TiSiC2 (P3m1); DFT-PBEsol; me*: 0.87 mₑ
ordered Ba0.5Sr0.5TiO3 (P4/mmm), -2.4% uniaxial strain along [100]; DFT-PBEsol; me*: 0.54 mₑ
Ca3VO4 (Pm-3m); DFT-r2SCAN (remark: doubtful); me*: 1.73 mₑ
Mg3CdZn2O6 (Cm); mBJ; me*: 0.42 mₑ
Mg4Bi2O9 (P-3c1); DFT-PBE; me*: 0.26 mₑ
ordered WS1.5Se0.5, ultrathin sheet, +1.5% uniaxial strain along a shortest lattice vector; GFN1-xTB (tight binding); me*: 0.40 mₑ
ScGaO3 (R3c); mBJ; me*: 0.68 mₑ
Ba2SrTi3O9 (Pmm2); DFT-PBE; me*: 0.65 mₑ